DFT results

compound	system	theory	remark	stable charge across the gap of Ge [e]
dangling bond of Ge3≡Ge• type near the Ge(001)/GeO2 interface (model 2)	2.3 Å into the Ge from interface 1	r2SCAN	one site in one model; shallow levels aren't counted	-1